DFT results

3C-SiC [F-43m], point defect La_Si / r2SCAN / no. of unpaired electrons for defect charge 0 1 / no. of unpaired electrons for defect charge -1 0.0 / m_loc(La), q = 0, PAW-sphere projection 0.14 μB
cubic BAs, point defect C_B / r2SCAN / no. of unpaired electrons for defect charge +1 0.0 / no. of unpaired electrons for defect charge 0 1 / m_loc(C), q = 0, PAW-sphere projection 0.14 μB